DFT results

* monoclinic HfO$_2$, Al substituting for Hf adjacent to N substituting for O (Al$_{\mathrm{Hf}}$–N$_{\mathrm{O}}$), charge -1, spin 1/2, on the O site with 3 Hf at a mean 2.08 Å, about C1 symmetry, nucleus: Hf with 6 O at 2.04 to 2.27 Å and 1 N at 2.20 Å, 2.2 Å from the atom with the most spin: DFT-HSE06 (remark: this charge is never the stable one) ∫(ρ↑ − ρ↓) dV over the atom's Voronoi cell -0.005 electrons, PAW-sphere s spin population of the atom -0.001 electrons, PAW-sphere p spin population of the atom -0.001 electrons, d-projected spin magnetization within the atom's PAW sphere -0.008 electrons